{"compound": "clean Pd(111) surface", "system": "reacted SiHMe3 (split into C3H9Si (on Pd) and H (on Pd)), at a coverage of 0.95/nm²", "method": "r2SCAN on r2SCAN+rVV10 geometries", "remark": "other products may be lower", "work function with the adsorbate present [eV]": 4.74}
{"compound": "gas-phase ion-pair formation e⁻ + VCl3(OSiMe3) → VCl2(OSiMe3)⁺ + Cl⁻ + e⁻", "method": "PBE0-D3(BJ)//ωB97X-D3(BJ)", "remark": "not checked against measurements", "0 K thermochemical limit for the reaction [eV]": 7.80}
{"compound": "zinc-blende GaSb", "space_group": "F-43m", "system": "Pt on Ga's site", "method": "DD-RSH-CAM", "remark": "an unsure finite-size correction; spin-orbit coupling matters here, and is left out; less sure for a partly filled d or f shell; a charge may not be stable", "(-/2-) thermodynamic transition level above the valence band edge [eV]": 0.73, "(-/2-) thermodynamic transition level below the conduction band edge [eV]": 0.28}
{"compound": "intermediate of the gas-phase reaction Hf(CH3O)(MeCp)2(CH3) + HOSiH2OSiH2OH → Hf(OSiH2OSiH2OH)(CH3O)(MeCp)2 + CH4", "system": "singlet, whose only reacting bonds are the old H-O and the new H-C, off the path; path: direct proton transfer from the second OH; second reactant: a molecular model of a pair of neighbouring silanols; surface modeled: silica", "method": "ωB97X-D3(BJ)", "relative entropy at 298 K and 1 bar (vs. separated reactants) [J/(mol K)]": -184.5, "Hf–O bond length (additional bond between the reactants) [Å]": 1.99, "Hf-O MBO (additional reactant–reactant bond)": 0.89, "Hirshfeld fragment charge (first reactant) [e]": 0.38}
{"compound": "3C-carborundum", "space_group": "F4̄3m, cubic", "system": "boron-boron pair (B_C–B_C), 3C polytype, charge -1, spin 1/2, about C2v symmetry, nucleus: B with 4 Si at 1.92 to 1.97 Å, part of the defect and with the most spin, mean of 2 alike", "method": "HSE06 hybrid DFT", "remark": "in a test radical the isotropic part was over 25% off the all-electron value", "A(¹¹B) principal value (smallest in magnitude) [MHz]": 5.03, "principal ¹¹B hyperfine coupling constant with the second-largest absolute value [MHz]": 5.82, "largest-magnitude principal value of the ¹¹B hyperfine tensor [MHz]": 57.1, "part of the ¹¹B hyperfine constant a_iso due to core-electron spin polarization [MHz]": -22.3}
{"compound": "amorphous indium gallium zinc oxide with an atomic ratio of In:Ga:Zn = 1:3:6", "system": "O atom (bonded to 1 In and 2 Zn; 2.98 Å from the defect) at interstitial H (charge -1; as H on metal; nearest metals Zn at 1.7 Å, Zn at 1.7 Å, Zn at 3.1 Å, Zn at 3.1 Å and Zn at 3.3 Å)", "method": "HSE06 on r2SCAN geometries", "remark": "such values missed their lab check; a learned potential made the glass; usually not the lowest form at this charge", "C_Q(¹⁷O) [MHz]": 4.51}
{"compound": "bare W(110)", "system": "C atom (bonded to O and Ru, and to 2 W of the surface) of intact adsorbed RuCpEt(CO)2, coverage 0.88 per nm²", "method": "r2SCAN ΔSCF on r2SCAN+rVV10 geometries", "remark": "not checked against measurements", "core-level C 1s binding-energy shift (relative to C bonded to O and Ru in gaseous RuCpEt(CO)2, after adding the adsorbate-free surface's work function) [eV]": -3.10, "initial-state part of the C 1s shift (relative to C bonded to O and Ru in gaseous RuCpEt(CO)2, after adding the adsorbate-free surface's work function) [eV]": 0.30, "final-state (screening) part of the C 1s shift (relative to C bonded to O and Ru in gaseous RuCpEt(CO)2, after adding the adsorbate-free surface's work function) [eV]": -3.40}
{"compound": "Be atom dissolved interstitially in amorphous Ru₅₀Ta₅₀", "system": "atom relaxed after insertion at the largest voids, unweighted mean over sites", "method": "r2SCAN meta-GGA", "remark": "not checked against measurements; a learned potential made the glass", "insertion energy relative to bulk Be [eV]": -0.54, "insertion energy at the transition state of the easiest hop, with respect to bulk Be [eV]": 0.72}